Simulation summary

Q: What does r2SCAN give for AgCuAu2Sn2 (0 1 0) in Cmme (film thickness 19.9 Å)?
A: The work function φ is 4.6 eV.